Calculated properties

| Compound | System | Functional | Remark | Infrared intensity (per cell, summed over both in-plane directions) [km/mol] |
|---|---|---|---|---|
| α-cristobalite SiO2(101) with 4.9 single silanols per nm² | band of the O-H stretch of weakly hydrogen-bonded OH bonded to Si (one mode per cell) at the reacting site before the step O-H* + Ru(EtCp)(dmpd) → O-Ru(EtCp)* + Hdmpd (dmpd = 2,4-dimethylpentadienyl), 1.6 nm² cell | PBEsol | not checked against measurements; rough, from few k-points | 540 |
| 2×1-reconstructed (100) face of silicon with each row consisting of identically oriented OH–Si–Si–H dimers | band of the antisymmetric C-H stretch of CH3 bonded to N (the lower in wavenumber of 2 such; 4 modes per cell) at the reacting site after the step O-H* + Hf(NEtMe)4 → O-Hf(NEtMe)3* + HNEtMe, cell covering 1.2 square nanometres | PBEsol | not checked against measurements; the product may have lower forms; rough, from few k-points | 150 |